Simulation summary

- unsupported 6-cation-layer ZrO2 (101) slab cleaved from the tetragonal P42/nmc phase, hkl in the 3.6 × 3.6 × 5.2 Å setting, 1×2 supercell, unpassivated, 2 Al-substituted Zr sites and 1 O vacancy per 91 Å² cell, dopants in the first cation layer from the surface: r2SCAN+rVV10 (remark: not checked against measurements) mean Al ECoN 4.0, ⟨d_bond⟩ of Al 1.790 Å, mean net atomic charge of Al from Bader analysis 2.48 e, nearest-neighbor Al–Al distance 4.43 Å, nearest oxygen vacancy–aluminum distance 2.41 Å, average change in the vectors between bonded atoms far from any dopant 0.01 Å
- unsupported 6-cation-layer HfO2 (001) slab cleaved from the antipolar Pbca phase, indexed to 10.0 Å × 5.2 Å × 5.0 Å, uncovered surfaces, 1 Al for Hf and 1 H_i per 52 Å² of cell area, dopants in the subsurface cation layer: r2SCAN+rVV10 (remark: not checked against measurements; includes a lasting rearrangement of the host; includes a move of the H to the surface) mean Al ECoN 5.8, ⟨d_bond⟩ of Al 1.896 Å, mean net atomic charge of Al from Bader analysis 2.52 e, shortest Al–H distance 2.52 Å, average change in the vectors between bonded atoms far from any dopant 0.01 Å
- (0001)-cut slab of B4 (wurtzite, P63mc) GaN with 7 cationic layers and vacuum on both sides, 2×2 supercell, 3 × (OH⁻ on the +P face, H⁺ on the −P face), 1 Al_Ga per 35 Å² cell in the outermost −P cation layer: r2SCAN+rVV10 (remark: not checked against measurements) mean Al ECoN 3.9, ⟨d_bond⟩ of Al 1.885 Å, mean net atomic charge of Al from Bader analysis 2.42 e, average change in the vectors between bonded atoms far from any dopant 0.00 Å